formula & space group & method & result \\
\hline
PuRhIrGe$_2$ & I$\bar{4}$m2 & r²SCAN & field gradient Vzz (Rh) -1.99 ×10²¹ V/m²; field gradient's asymmetry (Rh) 0.17; field gradient Vzz (Ir) -3.45 ×10²¹ V/m²; field gradient's asymmetry (Ir) 0.06; quadrupole coupling size (Ir) 68.1 MHz; highest NQR line (Ir) 34.1 MHz \\
WPd$_2$Au & P4/mmm & r²SCAN & field gradient Vzz (Au) 12.2 ×10²¹ V/m²; field gradient's asymmetry (Au) 0.00; quadrupole coupling size (Au) 161 MHz; highest NQR line (Au) 80.6 MHz \\
Ca$_3$Au & Pnma & r²SCAN & field gradient Vzz (Au) 12.8 ×10²¹ V/m²; field gradient's asymmetry (Au) 0.76; quadrupole coupling size (Au) 169 MHz; highest NQR line (Au) 92.4 MHz \\
Ca$_2$NiAuN & P4/mmm & r²SCAN & field gradient Vzz (Au) -10.5 ×10²¹ V/m²; field gradient's asymmetry (Au) 0.00; quadrupole coupling size (Au) 139 MHz; highest NQR line (Au) 69.5 MHz \\
La$_2$Au$_6$Sn & P$\bar{3}$m1 & r²SCAN & field gradient Vzz (Au) -9.00 ×10²¹ V/m²; field gradient's asymmetry (Au) 0.41 \\
CaPtAl$_{11}$ & C2/m & r²SCAN & field gradient Vzz (Pt) 2.78 ×10²¹ V/m²; field gradient's asymmetry (Pt) 0.70 \\
La$_4$MnZn & C2/m & r²SCAN & field gradient Vzz (Mn) 2.09 ×10²¹ V/m²; field gradient's asymmetry (Mn) 0.30; quadrupole coupling size (Mn) 16.7 MHz; highest NQR line (Mn) 4.92 MHz; field gradient Vzz (Zn) 1.96 ×10²¹ V/m²; field gradient's asymmetry (Zn) 0.34 \\
Ba$_8$IrPt$_2$In & P2/m & r²SCAN & field gradient Vzz (Ir) -4.56 ×10²¹ V/m²; field gradient's asymmetry (Ir) 0.87; quadrupole coupling size (Ir) 90.0 MHz; highest NQR line (Ir) 50.3 MHz; field gradient Vzz (Pt) -6.94 ×10²¹ V/m²; field gradient's asymmetry (Pt) 0.56 \\
Sr$_{12}$Au$_6$N & R$\bar{3}$ & r²SCAN & field gradient Vzz (Au) 14.0 ×10²¹ V/m²; field gradient's asymmetry (Au) 0.80; quadrupole coupling size (Au) 185 MHz; highest NQR line (Au) 102 MHz \\
Cs$_2$OsO$_2$Cl$_4$ & I4/mmm & r²SCAN+rVV10 & field gradient Vzz (Os) -65.0 ×10²¹ V/m²; field gradient's asymmetry (Os) 0.00 \\
RhPt & R$\bar{3}$m & r²SCAN & field gradient Vzz (Pt) 1.45 ×10²¹ V/m²; field gradient's asymmetry (Pt) 0.00 \\
V$_7$Os & I4/mmm & r²SCAN & field gradient Vzz (Os) 1.43 ×10²¹ V/m²; field gradient's asymmetry (Os) 0.00; quadrupole coupling size (Os) 29.7 MHz; highest NQR line (Os) 14.9 MHz \\
TaVCoPt & Pmmm & r²SCAN & field gradient Vzz (Ta) 4.23 ×10²¹ V/m²; field gradient's asymmetry (Ta) 0.24; quadrupole coupling size (Ta) 324 MHz; highest NQR line (Ta) 69.1 MHz \\
V5Au & Cmmm & r²SCAN & field gradient Vzz (Au) 28.0 ×10²¹ V/m²; field gradient's asymmetry (Au) 0.41; quadrupole coupling size (Au) 371 MHz; highest NQR line (Au) 190 MHz \\
Sc$_2$MgPt$_4$Al & P4/mmm & r²SCAN & field gradient Vzz (Pt) 8.81 ×10²¹ V/m²; field gradient's asymmetry (Pt) 0.87 \\
ordered Hg$_{0.5}$Zn$_{0.5}$S & R3m & r²SCAN & field gradient Vzz (Hg) -5.75 ×10²¹ V/m²; field gradient's asymmetry (Hg) 0.00; quadrupole coupling size (Hg) 53.8 MHz; highest NQR line (Hg) 26.9 MHz \\
FeAu$_2$ScO$_6$ & C2/c & r²SCAN+U & field gradient Vzz (Au) -10.9 ×10²¹ V/m²; field gradient's asymmetry (Au) 0.91; quadrupole coupling size (Au) 145 MHz; highest NQR line (Au) 81.6 MHz \\
La$_2$AuZn$_2$ & C2/m & r²SCAN & field gradient Vzz (Au) 32.6 ×10²¹ V/m²; field gradient's asymmetry (Au) 0.39; quadrupole coupling size (Au) 431 MHz; highest NQR line (Au) 221 MHz \\
CaAgAuSi2 & I-4m2 & r²SCAN & field gradient Vzz (Au) -5.11 ×10²¹ V/m²; field gradient's asymmetry (Au) 0.00; quadrupole coupling size (Au) 67.5 MHz; highest NQR line (Au) 33.8 MHz; field gradient's asymmetry (Si) 0.29 \\
Nb$_2$PtAu$_2$ & Immm & r²SCAN & field gradient Vzz (Au) -3.25 ×10²¹ V/m²; field gradient's asymmetry (Au) 0.61; quadrupole coupling size (Au) 43.0 MHz; highest NQR line (Au) 22.8 MHz \\
Sr$_3$Ca$_2$Ir & C2/c & r²SCAN+rVV10 & field gradient Vzz (Ca) -2.58 ×10²¹ V/m²; field gradient's asymmetry (Ca) 0.02; quadrupole coupling size (Ca) 2.55 MHz; highest NQR line (Ca) 0.546 MHz; field gradient Vzz (Ir) -4.05 ×10²¹ V/m²; field gradient's asymmetry (Ir) 0.08 \\
Ir2CrAl & I4/mmm & r²SCAN & field gradient Vzz (Ir) 17.7 ×10²¹ V/m²; field gradient's asymmetry (Ir) 0.01; quadrupole coupling size (Ir) 350 MHz; highest NQR line (Ir) 175 MHz \\
NiIrCu & Cmcm & r²SCAN & field gradient Vzz (Ir) 1.31 ×10²¹ V/m²; field gradient's asymmetry (Ir) 0.58 \\
Pd$_6$PtIn & C2/m & r²SCAN & field gradient Vzz (Pt) -7.17 ×10²¹ V/m²; field gradient's asymmetry (Pt) 0.40 \\
ScAuSi & P$\bar{6}$2m & r²SCAN & field gradient Vzz (Au) -9.85 ×10²¹ V/m²; field gradient's asymmetry (Au) 0.89 \\
Ba$_8$RhPdPt$_2$ & Cmmm & r²SCAN & field gradient Vzz (Pt) -5.40 ×10²¹ V/m²; field gradient's asymmetry (Pt) 0.82 \\
Pd$_3$AuSn & Cmcm & r²SCAN & field gradient Vzz (Au) -14.7 ×10²¹ V/m²; field gradient's asymmetry (Au) 0.49; quadrupole coupling size (Au) 194 MHz; highest NQR line (Au) 101 MHz \\
LaAuZn$_2$Ga & Imm2 & r²SCAN & field gradient Vzz (Au) 6.87 ×10²¹ V/m²; field gradient's asymmetry (Au) 0.15 \\
Mg$_2$Ir$_2$Al & Immm & r²SCAN & field gradient Vzz (Ir) -41.9 ×10²¹ V/m²; field gradient's asymmetry (Ir) 0.18 \\
ScZr$_2$NiAu$_2$Al$_3$ & Amm2 & r²SCAN & field gradient Vzz (Au) 11.2 ×10²¹ V/m²; field gradient's asymmetry (Au) 0.84; quadrupole coupling size (Au) 149 MHz; highest NQR line (Au) 82.6 MHz \\
TlHgIrF6 & P-31c & r²SCAN & field gradient Vzz (Hg) 17.9 ×10²¹ V/m²; field gradient's asymmetry (Hg) 0.00; quadrupole coupling size (Hg) 168 MHz; highest NQR line (Hg) 83.9 MHz \\
Na$_2$Li$_2$OsO$_6$ & P$\bar{3}$1m & r²SCAN & field gradient Vzz (Os) 1.98 ×10²¹ V/m²; field gradient's asymmetry (Os) 0.00; quadrupole coupling size (Os) 41.2 MHz; highest NQR line (Os) 20.6 MHz \\